First-principles data

We ran r²SCAN+rVV10 on a reconstruction of the F-bearing fluorinated (-111) facet of m-ZrO2, after HF adsorption (1.5 molecules nm⁻²) (surface unit cell of 1.33 nm²) (remark: from a provisional projection) and found that its mean H-O ICOHP (added H bonded to 1 O) is -9.50 eV and its mean H-O bond order ICOBI (added H bonded to 1 O) is 0.72.
When dissociative ionization of gaseous Fe(CO)4(OH2) by electron impact to give Fe(CO)4 + H2O⁺ + 2 e⁻ is calculated with ωB97M-V//ωB97X-D3(BJ) (remark: not checked against measurements; the double hybrid and the other functionals disagree; a ground state's spin is unsure), the thermochemical threshold energy at 0 K is 12.82 eV.
We ran r²SCAN+rVV10 on RuO4 adsorbed on a full inhibitor layer of pivalic acid (bound by tBuCOOH + NH2* → C5H9O2* + NH3; 3.4 per nm²), less one molecule per cell, on NH2/NH-terminated amorphous Si3N4 (4.3 NH2/nm², 4.3 NH/nm²) (1.16 nm² surface unit cell) (remark: not checked against measurements; one patch of a glass that a learned potential made; the slab has a lower form) and found that its molecular adsorption energy (negative if bound) is -0.75 eV.
When β-Ga2O3 (C2/m) with Ti on 2.5% of the Ga sites (9.5×10²⁰ cm⁻³) (periodic array of neutral dopants, site beside 6 O, at the undoped r2SCAN lattice, no spin-orbit coupling) is calculated with TASK on r²SCAN geometries (remark: not checked against measurements), the magnetic moment per dopant is 0.99 μB, the magnetic moment on Ti is 0.93 μB and the magnetic moment on Ti's neighbors is -0.10 μB.
We ran HSE06 on r²SCAN geometries on an O atom (bonded to 2 In and 1 Ga; 3.82 Å from the defect) at interstitial H (charge -1; as a hydroxyl; nearest metals In at 2.6 Å, In at 2.7 Å, Ga at 2.9 Å, Ga at 3.0 Å and Ga at 3.2 Å) in a-InGaO (In:Ga = 1:2) (remark: such values missed their lab check; a learned potential made the glass; metals trap two of the electrons, and in HSE06 such forms are almost never as stable as charge +1; includes a lasting rearrangement of the glass) and found that its quadrupole coupling C_Q of ¹⁷O is 5.20 MHz.
We ran harmonic transition-state theory on rev-vdW-DF2 on the reaction hfac* → CF3C(O)CC(CF3)O* + H* on Al-terminated θ-CuAl2(001) (hfac: hexafluoroacetylacetonate) (remark: this method missed its lab check on barriers; the surface itself rearranges; the saddle has no imaginary mode on a rigid slab; a much lower path may exist) and found that its log10 of the forward rate constant in s⁻¹ (200 °C) is -8.1, its log10 of the forward rate constant in s⁻¹ (300 °C) is -4.3 and its log10 of the forward rate constant in s⁻¹ (400 °C) is -1.7.
When an O atom (bonded to 1 In, 1 Ga and 1 Zn; 1.66 Å from the defect) at interstitial H (charge -1; as a hydroxyl; nearest metals In at 2.6 Å, In at 2.6 Å, Ga at 2.6 Å, In at 3.0 Å and In at 3.1 Å) in amorphous indium gallium zinc oxide with an atomic ratio of In:Ga:Zn = 2:1:1 is calculated with DFT-r2SCAN (remark: not checked against measurements; a learned potential made the glass; it may ionize in a larger cell; metals trap two of the electrons, and in HSE06 such forms are almost never as stable as charge +1; includes a lasting rearrangement of the glass; without the cell's charged background, about 0.2 eV higher per unit of positive charge; with the core hole its sign may differ), the initial-state O 1s binding-energy shift (relative to its element's mean in the defect-free film) is -0.04 eV and the initial-state O 1s binding-energy shift (relative to the same atom without the defect) is 0.20 eV.
When the reaction Mo(NMe2)3* + H2 → MoH(NMe2)2* + HNMe2 on amorphous Al2O3 with 7.2 OH per nm², carrying the product of O-H* + Mo(NMe2)4 → O-Mo(NMe2)3* + HNMe2 (1.11 nm² cell, gas at 10 Pa) is calculated with transition-state theory on HSE06-D3(BJ)//r²SCAN+rVV10 (remark: not checked against measurements; a spin crossing wasn't calculated; a structure isn't fully relaxed; its electronic state is in doubt; one patch of a glass that a learned potential made; the path was followed in a higher electronic state; the precursor's own reaction is doubtful; the slab has a lower form), the Arrhenius activation energy of the reaction from the adsorbed state (250 °C) is 0.71 eV and the log10 of the rate constant of the reaction from the adsorbed state in s⁻¹ (250 °C) is 4.7.
We ran TASK on r²SCAN geometries on heavily beryllium-doped ZnO (P63mc, 6.25% of the zinc replaced, 2.6×10²¹ dopant atoms/cm³) (non-SOC calculation, ordered array of neutral impurities, host at its undoped r2SCAN lattice constants) (remark: not checked against measurements) and found that its shift of the valence band edge on doping (aligned at the host's cores) is -0.073 eV, its spectral weight kept by the valence band edge is 87 %, its share of the valence band edge on Be is 0.0 %, its shift of the conduction band edge on doping (aligned at the host's cores) is 0.047 eV, its spectral weight kept by the conduction band edge is 99 % and its share of the conduction band edge on Be is 1.7 %.
We ran harmonic transition-state theory on RPBE//rev-vdW-DF2 on the reaction Mo((CH3)3CN)2(N(CH3)2)2* → Mo((CH3)3CN)2(CH3NCH2)(N(CH3)2)* + H* on Si-terminated Mo3Si(110) and found that its log10 of the backward rate constant in s⁻¹ (300 °C, per site at unit coverages) is 9.1 and its log10 of the reaction probability per collision from the gas (300 °C) is -20.2.
When N-site C (C_N) in N2 O1 Si2 (Cmc21) (energetically preferred configuration in each charge state) is calculated with DD-r²SCAN (remark: the supercell may bias an open shell's anisotropy; not checked against measurements), the lowest principal value of the elastic dipole (positive if it expands the crystal) (charge 0) is 2.2 eV, the middle principal value of the elastic dipole (positive if it expands the crystal) (charge 0) is 4.8 eV and the highest principal value of the elastic dipole (positive if it expands the crystal) (charge 0) is 6.6 eV.
We ran DFT-PBEsol on zincblende AlN containing substitutional Ca (4.17 at.%, cation basis) and O (4.17 at.%, anion basis) (zero stress, one Al46Ca2N46O2 special quasirandom structure (SQS)) (remark: not checked against measurements) and found that its energy relative to the wurtzite phase is 52.3 meV per formula unit.
We ran rev-vdW-DF2 on cyclo-[CH2CH2CHCHCH] on Si-terminated TaSi2(10-12) (remark: this method missed its lab check) and found that its formation energy (against CH4(g) and H2(g)) is 4.10 eV.
When Y-site Hf (Hf_Y) in rhombohedral YOF (R-3m) is calculated with DFT-HSE06, the distance from the Hf atom to its nearest neighbour, O (charge +1) is 2.06 Å, the displacement of the Hf atom from the lattice site (charge +1) is 0.12 Å, the distance from the Hf atom to its nearest neighbour, O (charge 0) is 2.04 Å, the displacement of the Hf atom from the lattice site (charge 0) is 0.12 Å, the distance from the Hf atom to its nearest neighbour, O (charge -1) is 2.02 Å and the displacement of the Hf atom from the lattice site (charge -1) is 0.13 Å.
When an α-In2Se3-type In2S3 monolayer (at -2% biaxial strain, uniform polarization reversal at fixed lattice, starting with the fourfold metal below and sixfold above, s is the path length over all atoms) is calculated with r²SCAN+rVV10 (remark: not checked against measurements), the energy relative to the start at s = 2.82 Å is -84.2 meV per 5-atom cell, the energy relative to the start at s = 3.26 Å is -67.6 meV per 5-atom cell, the energy relative to the start at s = 3.61 Å is -30.7 meV per 5-atom cell, the energy relative to the start at s = 4 Å is 2.0 meV per 5-atom cell, the energy relative to the start at s = 4.42 Å is 12.3 meV per 5-atom cell and the energy relative to the start at s = 4.93 Å is 4.8 meV per 5-atom cell.
We ran DFT-r2SCAN on C trapped at a vacancy of Co in CoSi (P213) (C next to 2 Co and 4 Si) and found that its vibrational energy ħω of C in the fixed host (lowest of three modes) is 48 meV, its vibrational energy ħω of C in the fixed host (middle of three modes) is 69 meV and its vibrational energy ħω of C in the fixed host (highest of three modes) is 75 meV.
When C-site Sn (Sn_C) in 4H-SiC (P63mc) (lattice site of multiplicity 2 and Wyckoff letter b, bonded to 4 Si, bond lengths averaging 1.88 Å) is calculated with DD-RSH-CAM, the transition level above valence band (+2/+1) is 0.58 eV, the transition level below conduction band (+2/+1) is 2.76 eV, the transition level above valence band (+1/0) is 1.07 eV and the transition level below conduction band (+1/0) is 2.27 eV.
When an N atom (in C6H18HfN3; bonded to 2 C and Hf; accepting an H bond from N; one of 3 alike) of the adsorbed product of the step N-H* + Hf(NMe2)4 → N-Hf(NMe2)3* + HNMe2 on (111) face of TiN with NH filling all positions of the missing next nitrogen layer (adsorbed at an areal density of 1.08/nm²) is calculated with RPBE ΔSCF on r²SCAN+rVV10 geometries (remark: its lab check passed, but had no case like this; an idealized termination; the product may have lower forms; the hole is probably overscreened in this small cell), the core-level N 1s binding energy (from the Fermi level, calibrated to one measured line) is 397.94 eV and the core-level N 1s binding-energy shift (relative to the substrate's own line) is 0.73 eV.
When the P-4m2 phase of Si3Ge in which arsenic substitutes for 4.17% of the silicon atoms (1.5×10²¹ dopants per cm³) (ordered alloy, periodic array of neutral dopants, site beside 2 Si and 2 Ge, at the undoped r2SCAN lattice, site symmetry mm2, no spin-orbit coupling) is calculated with LAK on r²SCAN geometries (remark: the same calculation in HSE06 missed its lab check; another form is close in energy, and other methods may prefer it), the optical effective mass along c (undoped host with as many electrons in rigid bands) is 0.508 m_e and the optical effective mass perpendicular to c (undoped host with as many electrons in rigid bands) is 0.457 m_e.
We ran ωB97M-V/C-PCM//B3LYP-D4 on the aq. reaction producing H2O + Ge(SiH3)3(OSiH2OH) from H2O2 + Ge(SiH3)3(SiH2OH) (1 M in pure H2O, no dissociation, no explicit solvent waters) (remark: checked against only a few measurements) and found that its Gibbs energy of reaction at 25 °C is -432.6 kJ/mol.
We ran detailed balance with unit sticking on optB88-vdW//rev-vdW-DF2 on CH3CH2OH adsorbed on the W(110) surface (remark: the same calculation in rev-vdW-DF2 missed its lab check on binding energies) and found that its log10 of the desorption rate constant in s⁻¹ (200 °C) is 6.2, its log10 of the desorption rate constant in s⁻¹ (300 °C) is 7.9 and its log10 of the desorption rate constant in s⁻¹ (400 °C) is 9.1.
We ran optB88-vdW on rev-vdW-DF2 geometries on an ordered monolayer of the phosphonic acid C11H25O4P (R-PO(OH)2 → RPO3H* + ½ H2, R = 11-hydroxyundecyl) on pristine (110) facet of Mo (coverage 4.09 molecules nm⁻², 2 per surface cell) (remark: not checked against measurements; noisy by about 0.05 eV) and found that its work function of the uncoated surface is 4.86 eV.
We ran DFT-r2SCAN on a Zn atom (bonded to 4 O at 1.96 to 2.10 Å) in amorphous indium gallium zinc oxide with an atomic ratio of In:Ga:Zn = 5:1:6 (defect-free, melt-quenched sample 4) (remark: such values missed their lab check; a learned potential made the glass) and found that its quadrupole coupling C_Q of ⁶⁷Zn is 16.6 MHz and its field-gradient asymmetry η is 0.60.
When the product complex of the gas-phase ligand exchange Ru(C2H5)Cp(CO)2 + AlCl3 → RuCpCl(CO)2 + Al(C2H5)Cl2 (spin-zero state) is calculated with ωB97X-D3(BJ), the Ru-C distance (bond that the reaction breaks) is 5.46 Å, the Ru-C Mayer bond order (bond that the reaction breaks) is 0.00, the Al-Cl distance (bond that the reaction breaks) is 2.29 Å, the Al-Cl Mayer bond order (bond that the reaction breaks) is 0.63, the Ru-Cl distance (bond that the reaction forms) is 2.42 Å and the Ru-Cl Mayer bond order (bond that the reaction forms) is 0.65.